Simulation summary

CoCu2 (space group P-3m1), under biaxial strain of +1.5% in the (0001) plane by r2SCAN meta-GGA → D(E) averaged from about 0.2 eV below to about 0.2 eV above EF 0.575 states/eV per atom, avg. Fermi velocity vF 5.100 10⁵ m/s, spin polarisation near the Fermi level -53.08 %, largest single-site spin moment (m_max) 1.968 μ_B
C4H4AlI3N2 (space group P-1) by PET-MAD-S 1.6+D3(BJ) (machine-learned potential) → min. optical phonon freq. at Γ (imag. as negative) 15.23 1/cm
Mg2AgO6Cl (space group R3) by SCAN → calculated E_gap 0.00 eV
Zn7CuO8 (space group P4/mmm), +2% (110) biaxial strain, out-of-plane dimension fixed by HSE06 hybrid DFT (remark: doubtful) → calculated E_gap 0.97 eV
Hf2PdSb3 (space group P-4m2) by DFT (PBEsol) → enthalpy of formation -0.53 eV/atom
AgAuZnSiS4 (space group I-4), +2% (001) biaxial strain, out-of-plane dimension fixed by DFT (PBEsol) → E_strain 7.188 meV per atom, average of the two in-plane principal stresses (tension taken as positive) 2.860 GPa
InAl2P2Sb (space group Cm) by DFT (PBEsol) → Voigt–Reuss–Hill shear modulus 34.88 GPa, aggregate Young's modulus Y (VRH) 89.32 GPa, Hill-averaged Poisson ratio 0.281, theoretical Vickers hardness (Hv, empirical model) 5.266 GPa, speed of sound (longitudinal, polycrystalline) 5.367 km/s
FePtSi (space group P63/mmc), on the lattice of FeNiSi by DFT (PBEsol) → D(E) averaged from about 0.2 eV below to about 0.2 eV above EF 0.875 states/eV per atom, spin polarisation near the Fermi level -23.76 %, C11 476.1 GPa, C12 685.8 GPa, C13 318.8 GPa, C33 742.7 GPa
Ag2InGaGeO6 (space group C2) by r2SCAN meta-GGA → cell parameter a 5.259 Å, length of lattice vector b 9.145 Å, c-axis lattice parameter 6.323 Å, theoretical density 6.298 g/cm³, mean nearest-neighbour distance 1.978 Å, interaxial angle β in the conventional cell 99.39 °
Pd2Pt4Ge3 (space group Amm2), uniaxial strain ∥ [010]: +1% by r2SCAN meta-GGA → maximum first-shell Ge–neighbour separation r_max 2.846 Å, mean transverse normal strain -0.385 %
TiMo2TaS8 (space group P-6m2), uniaxial strain ∥ [1-100]: +1.6% by TPSS → D(E) averaged from about 0.4 eV below to about 0.4 eV above EF 0.313 states/eV per atom
Cd3Sn3Se5Te (space group C2/m) by PET-OMAD-S (machine-learned potential) → compression modulus 53 GPa